DFT results

According to PET-MAD-S 1.6 (machine-learned potential), Cs<sub>2</sub>TeAt<sub>6</sub> in I4/mmm has a lowest zone-center optical phonon frequency (negative if imaginary) of 24.16 1/cm.
At the r2SCAN level, Zn<sub>3</sub>SiGe<sub>2</sub>C<sub>3</sub>S<sub>3</sub> in P31m (P31m-type order, 33% pairs of dissimilar atoms) shows a calculated band-gap energy of 1.77 eV.
At the r2SCAN level, Al<sub>6</sub>RhCo in R3m shows a magnetic moment per atom of 0.19 Bohr magnetons per atom.
At the HSE06 level, Cd<sub>6</sub>Hg<sub>2</sub>S<sub>7</sub>Se in P3m1 shows a calculated lowest direct band-gap energy E<sub>dir</sub> of 1.290 eV and a median optical excitation energy of 6.175 eV.
According to SCAN, Mo<sub>4</sub>GeC<sub>2</sub>P in P-6m2 has a density of states N(E) averaged over approximately E<sub>F</sub> ± 0.2 eV of 0.616 states/eV per atom.
At the r2SCAN level, Ta3WAl12 in Immm shows a density of states N(E) averaged over approximately E<sub>F</sub> ± 0.4 eV of 0.248 states/eV per atom.
According to HSE06, CdAgNaSeS in P3m1 (+3% [1-100] uniaxial strain) has a calculated lowest direct band-gap energy E<sub>dir</sub> of 0.643 eV.
At the LDA level, BiSnCuSb in Pm shows a density of states N(E) averaged over approximately E<sub>F</sub> ± 0.2 eV of 0.348 states/eV per atom.
At the r²SCAN+D3(BJ) level, SiCl<sub>4</sub> in I-43m (at a pressure of 1.5 GPa) shows a m<sub>e</sub>* of 0.86 m₀.
According to PBEsol, TaLaBa<sub>2</sub>O<sub>6</sub> in P2<sub>1</sub>/c (biaxially strained by +1.2% in the (010) plane) has a mean atomic volume of 16.1 Å3/atom.
At the PBEsol level, Hf2RuNiBi2 in I-42d (remark: without LO-TO splitting) shows a maximum zone-center phonon frequency (no LO-TO splitting) of 218 1/cm.
At the AM05 level, CuPdV<sub>2</sub> in P4/mmm (applied [001]–[110] shear of +3%) shows a density of states N(E) averaged over approximately E<sub>F</sub> ± 0.2 eV of 0.988 states/eV per atom, a Fermi-surface average of v<sub>F</sub> of 3.116 10⁵ m/s, a total energy per atom referenced to zero strain of 4.539 meV/atom and a shear component of the stress tensor of 3.747 GPa.